Computed values

optB88-vdW//rev-vdW-DF2 gives the surface reaction H2O_ads → OH_ads + H_ads on CoSi2(110), Co/Si termination (remark: the same calculation in rev-vdW-DF2 missed its lab check) an activation energy (E_a) relative to the adsorbed reactant state of 0.62 eV and a transition-state energy referenced to the vapor-phase reactant of 0.09 eV.
harmonic transition-state theory on RPBE//rev-vdW-DF2 predicts that the surface reaction NiI2_ads → NiI_ads + I_ads on NiSi(111), Ni/Si termination has a log10(k_1/s⁻¹), forward step, T = 200 °C of 11.8, a log10(k_1/s⁻¹), forward step, T = 300 °C of 11.9, a log10(k_1/s⁻¹), forward step, T = 400 °C of 12.0 and a log10(k_rev/s⁻¹) at 300 °C, per site at unit coverages of 5.8.
DD-PBE0 predicts that interstitial H in a non-crystalline In-Ga-Zn mixed oxide (In:Ga:Zn = 2:1:1 by moles of metal) (model 8 (171 atoms/cell), Fermi level at E_C, reservoir ½H2) (remark: a learned potential made the glass; the activation energy is too high, to judge by measurements) has an E_form,min + E_mig (long-range), charge +1 of 0.48 eV.
r2SCAN predicts that the H_i–B_C center in diamond (C) (charge 0, C1 but nearly Cs symmetry, atom: the defect's B, with 1 H and 4 C as neighbours) has a highest local vibrational mode (LVM) frequency with only this atom allowed to move of 1113 cm⁻¹, a single-atom vibrational frequency along the axis of intermediate stiffness with all other atoms frozen of 1094 cm⁻¹ and an Einstein wavenumber along the softest principal axis (all other atoms fixed) of 741 cm⁻¹.
r2SCAN+rVV10 predicts that rock salt GaN with Er on 16.7% of the cation sites (stress-free, one quasi-random Ga40Er8N48 cell) has an effective coordination number around Ga of 4.6, an average bond length of Ga of 2.050 Å, an effective coordination number around Er of 5.7, an average bond length of Er of 2.338 Å, an effective coordination number around N of 4.5 and an average bond length of N of 2.077 Å.
r2SCAN on r2SCAN+rVV10 geometries predicts that the reaction Si-O + H2 → Si-H + H-O of one molecule with one Si-O bond in F-doped silicon oxide (SiOF) with 7 at.% F (amorphous Si36F8O68 model) (one typical bond, r = 1.62 Å, θ(Si–O–Si) = 128°, nearest neighbors of attacked Si: 4 O, of leaving O: 2 Si) (remark: not checked against measurements; the glass is a bond-switching model) has a reactant complex energy with respect to the isolated molecule and the empty glass of -0.05 eV.
r2SCAN+rVV10 gives a shorted metal-ferroelectric-metal structure of Pca2_1 Hf0.5Zr0.5O2(001) with W(110) as top and bottom electrodes (8 cation planes thick, ordered alloy, bcc W strained to fit the film, abrupt single-domain model, polarization counted from cubic fluorite, with 1/2 F added for each outermost cation at its top interface, polarized toward the top interface, planes counted from the interface that the polarization points away from) (remark: not checked against measurements) a layer-resolved out-of-plane cation–anion polar shift (cation layer 2) of 0.30 Å, a layer-resolved out-of-plane cation–anion polar shift (cation layer 3) of 0.31 Å, a layer-resolved out-of-plane cation–anion polar shift (cation layer 4) of 0.32 Å, a layer-resolved out-of-plane cation–anion polar shift (cation layer 5) of 0.32 Å, a layer-resolved out-of-plane cation–anion polar shift (cation layer 6) of 0.33 Å and a layer-resolved out-of-plane cation–anion polar shift (cation layer 7) of 0.33 Å.
PBEsol on r2SCAN geometries predicts that Nb on Ta's site in amorphous Ru50Ta50 (mean over sites) (remark: not checked against measurements; a learned potential made the glass; only 2 sites gave a value) has an E_f of the substitutional defect relative to bulk Nb and bulk Ta of 0.06 eV.
ωB97X-D3(BJ) predicts that the gas-phase reaction Si(CH3)3(NHSi(CH3)3) + C6H5OH → Si(CH3)3(OC6H5) + Si(CH3)3(NH2) (second reactant: a molecular model of a phenolic hydroxyl; surface modeled: an oxidised carbon mask, or a resist) has a distance between the newly bonded Si and O atoms in the first product of 1.67 Å, a Si-O Mayer BO (bond formed, product 1) of 1.07, a Hirshfeld atomic charge of silicon in product 1 of 0.44 e, a length of the new hydrogen–nitrogen bond in the second reaction product of 1.01 Å and a H–N Mayer bond order in the second product (new bond) of 0.95.
PBE0-D3(BJ)//ωB97X-D3(BJ) predicts that gaseous BMeI (name: iodo(methyl)boron) (remark: not checked against measurements) has an IE_v of 7.76 eV, an EA (vertical) of 0.28 eV, an electron affinity (adiabatic) of 0.84 eV and an anion vertical detachment energy of 1.63 eV.
LAK + Boltzmann transport with a constant relaxation time gives hexagonal CuLaSi (space group No. 194) (structure optimized with r2SCAN) (remark: the same calculation in r2SCAN missed its lab check on Hall coefficients for a constant mean free path; the mean Hall coefficient's sign depends on the scattering that is assumed; so anisotropic that a polycrystal's value can lie far from the mean) an ordinary R_H (B ∥ a, B → 0, 295 K) of 8.57 ×10⁻¹⁰ m³/C, a low-field ordinary Hall coefficient R_H at 295 K for B ∥ c of 23.2 ×10⁻¹⁰ m³/C and a 295 K ordinary Hall coeff. (low field, avg. over directions, − for electrons, + for holes) of 13.4 ×10⁻¹⁰ m³/C.
PBE0-D3(BJ) gives the gas-phase reaction Cu(dmap)2 + H2O → Cu(OH)(dmap) + Hdmap (dmap: 1-dimethylamino-2-propoxo) a modulus of the imaginary harmonic frequency of the transition structure of 498 cm⁻¹, a d_TS(O-H), breaking bond of 1.279 Å, a d_TS(Cu-O), breaking bond of 2.206 Å, a d_TS(O-H), forming bond of 1.142 Å and a d_TS(Cu-O), forming bond of 2.139 Å.